Q: What does r2SCAN+rVV10 give for the reaction OMe* + MoOCl4 → Cl* + MoOCl3(OMe) on α-cristobalite SiO2(101) surface with 4.9 OCH3 groups per nm² (surface cell area 1.63 nm²) (remark: this method missed its lab check on barriers)?
A: The barrier height measured from the adsorbed state is 1.37 eV and the ΔETS (vs. separated reactants) is 0.64 eV.

Task: estimate the transition-state theory on r2SCAN+rVV10 result for the reaction HfCp(NMe2)3 → Hf(C5H5)(NMe2)2* + NMe2* (HfCp(NMe2)3 = (cyclopentadienyl)tris(dimethylamido)hafnium) on hydroxylated monoclinic HfO2(-111) slab with a terminal OH density of 2.3 nm⁻² and a bridging OH density of 2.3 nm⁻² (supercell area 1.31 nm², p_gas = 10 Pa) (remark: this method missed its lab check on sticking probabilities; the product can fall back, so it assumes a further step that takes 1 s; with estimated vibrations).
Answer: log10 of net reaction events per site per second at 150 °C, disregarding competing reactions 4.1, log10 of net reaction events per site per second at 250 °C, disregarding competing reactions 3.4, log10 of net reaction events per site per second at 350 °C, disregarding competing reactions 0.6 and log10 of net reaction events per site per second at 450 °C, disregarding competing reactions -1.9

Q: What does r2SCAN+rVV10 give for the reaction Hf(NMe2)4 → C8H23HfN4* + H* (by C-H scission; Hf(NMe2)4 = tetrakis(dimethylamido)hafnium) at a full inhibitor layer of (diethylamino)trimethylsilane (bound by SiMe3(NEt2) → SiC7H18N* + ½ H2; 1.9 per nm²), less one molecule per cell, on bare Ru(0001) surface (surface cell area 1.57 nm²) (remark: an unconfirmed saddle)?
A: The transition-state C–H distance (reacting atoms) is 1.52 Å, the transition-state H–Ru distance (reacting atoms) is 1.65 Å and the transition-state C–Ru distance (reacting atoms) is 2.29 Å.

Task: estimate the transition-state theory on rev-vdW-DF2//r2SCAN+rVV10 result for the reaction N-H* + Ru(dmbd)(CO)3 → N-Ru(CO)3(dmbd·H)* (Ru(dmbd)(CO)3 = tricarbonyl(2,3-dimethylbutadiene)ruthenium) on β-Si3N4(0001) with 6.0 Si-H/nm² and 6.0 NH/nm² (supercell area 1.50 nm², p_gas = 10 Pa) (remark: this method missed its lab check on sticking probabilities; a lower path may exist; with estimated vibrations).
Answer: log10 of net reaction events per site per second at 150 °C, disregarding competing reactions -32.5, log10 of net reaction events per site per second at 250 °C, disregarding competing reactions -26.5, log10 of net reaction events per site per second at 350 °C, disregarding competing reactions -22.3 and log10 of net reaction events per site per second at 450 °C, disregarding competing reactions -19.3

Q: What does transition-state theory on rev-vdW-DF2//r2SCAN+rVV10 give for the reaction C2F3O2* + H2O → CF3COOH + OH* at a full inhibitor layer of CF3COOH (bound by CF3COOH → C2O2F3* + ½ H2; 6.1 per nm²) on bare Cu(111) surface (supercell area 1.48 nm², p_gas = 10 Pa) (remark: r2SCAN+rVV10 missed its lab check on layers' densities and losses)?
A: The log10 of the backward rate constant (s⁻¹) at 250 °C is 10.6, the EA (Arrhenius) for volatile product desorption at 250 °C is 0.63 eV, the lg(k_des/s⁻¹) for gaseous product desorption, T = 250 °C is 12.8 and the log10 of the reaction probability at 250 °C is -4.4.

Q: What does r2SCAN+rVV10 give for the reaction Ru(EtCp)* + H2 → RuH(EtCp)* + H* (with that H on an atom that held the fragment) on TiN(111), with a full layer of O in the places of the next N, and H on one O in three, carrying the product of O-H* + Ru(EtCp)(NC4H4) → O-Ru(EtCp)* + pyrrole (surface cell area 0.93 nm²) (remark: not checked against measurements; the precursor's own reaction is doubtful)?
A: The barrier height measured from the adsorbed state is 0.64 eV, the ΔETS (vs. separated reactants) is 0.53 eV and the reaction energy from the separated reactants to the adsorbed products is 0.38 eV.

Task: estimate the r2SCAN+rVV10 result for the reaction [C4H9S]* + Hf(NEtMe)4 → NEtMe* + [C4H9S]Hf(NEtMe)3 (Hf(NEtMe)4 = tetrakis(ethylmethylamido)hafnium) at a full inhibitor layer of butanethiol (bound by BuSH → C4H9S* + ½ H2; 6.1 per nm²) on bare W(110) surface (surface cell area 1.48 nm²) (remark: not checked against measurements; an inhibitor lifts off the surface, over an unknown barrier; from a constrained structure, not a true saddle).
Answer: ΔETS (vs. separated reactants) 8.95 eV and barrier height measured from the adsorbed state 9.54 eV

Q: What does transition-state theory on rev-vdW-DF2//r2SCAN+rVV10 give for the reaction C6H13S* → C6H13* + S* at a full inhibitor layer of hexanethiol (bound by HexSH → C6H13S* + ½ H2; 5.9 per nm²) on bare Mo(110) surface (surface cell area 1.54 nm²) (remark: r2SCAN+rVV10 missed its lab check on layers' densities and losses; the loss may only thin the layer; the product can fall back, so it assumes a further step that takes 1 s; the products may lie far above their lowest places; with estimated vibrations)?
A: The log10 of net reaction events per site per second at 150 °C, disregarding competing reactions is -1.3, the log10 of net reaction events per site per second at 250 °C, disregarding competing reactions is -1.0, the log10 of net reaction events per site per second at 350 °C, disregarding competing reactions is -0.9 and the log10 of net reaction events per site per second at 450 °C, disregarding competing reactions is -0.7.

Q: What does transition-state theory on optB88-vdW//r2SCAN+rVV10 give for H2 adsorbed on amorphous MoO3 with 4.1 OH per nm² (a model of molybdenum's native oxide), carrying the product of O-H* + Mo(NtBu)2(NMe2)2 → O-Mo(NtBu)2(NMe2)* + HNMe2 (1.46 nm² cell, gas at 10 Pa) (remark: not checked against measurements; one patch of a glass that a learned potential made)?
A: The log10 θeq of the intact molecule at 250 °C, neglecting reactions is -7.3.

Task: estimate the RPBE//r2SCAN+rVV10 result for the reaction C4H7O* + H2 → butanal + H* at a full inhibitor layer of butanal (bound by butanal → C4H7O* + ½ H2; 5.4 per nm²) on bare Pt(111) surface (surface cell area 1.67 nm²) (remark: r2SCAN+rVV10 missed its lab check on layers' densities and losses).
Answer: reaction energy from the separated reactants to the separated products -1.07 eV